DFT results

formula & case & theory & remark & result \\
\hline
Ta_i in amorphous Ni50Zr50 & geometry-optimized from the largest cavities, site average & DFT (r2SCAN) & a learned potential made the glass & Bader charge of Ta (at the easiest hop's saddle) 0.05 e; Bader volume of Ta (at the easiest hop's saddle) 19.7 Å³; magnetic moment of Ta (at the easiest hop's saddle) 0 μB; distance from Ta to its nearest atom (at the easiest hop's saddle) 2.38 Å \\
adsorbate-free cubic-phase TaN(100) with structural distortion & surface Ta atom (bonded to 5 N, and to S of the adsorbate; 0.1 Å below the adsorbate-free surface's top heavy atom) beside reacted SF4 (split into S (on Ta) and 4 × F (on Ta)), surface concentration Γ = 0.65 nm⁻² & r2SCAN on r2SCAN+rVV10 geometries & the thin slab distorts; the surface is metastable, as it has a lower form; other products may be lower & Bader charge of Ta (ground state) 2.18 e; Bader charge of Ta (with the core hole, counting its charge) 1.76 e \\
Ta_i in amorphous Ti38B25N37 & geometry-optimized from the largest cavities, site average & DFT (r2SCAN) & a learned potential made the glass & Bader charge of Ta (at the easiest hop's saddle) 1.49 e; Bader volume of Ta (at the easiest hop's saddle) 14.0 Å³; magnetic moment of Ta (at the easiest hop's saddle) 0 μB; distance from Ta to its nearest atom (at the easiest hop's saddle) 2.03 Å \\
adsorbate-free Ta (110) facet & surface Ta atom (bonded to 2 H and 10 Ta; level with the adsorbate-free surface's top heavy atom; one of 3 alike) beside reacted trisilylamine (split into H3NSi3 (on Ta) and 6 × H (on Ta)), surface concentration Γ = 0.81 nm⁻² & r2SCAN on r2SCAN+rVV10 geometries & other products may be lower & Bader charge of Ta (ground state) 0.27 e; Bader charge of Ta (with the core hole, counting its charge) -0.45 e; range of the initial-state Ta 4f7/2 shifts over the like atoms (highest less lowest) 0.09 eV \\